First-principles data

Compound  Symmetry  System  Method  Remark  Result
Bi3SbTe6  -  neutral antisite antimony on the bismuth sublattice (Sb_Bi) (site 3 of 3) in a sheet, 20-atom simulation cell  PBEsol  doubtful  EA 4.60 eV
germanium diselenide (GeSe2)  I-42d, No. 122  (110) facet, 15.0 Å thick film  PET-OMAD-S (machine-learned potential)  -  surface formation energy 0.51 J m⁻²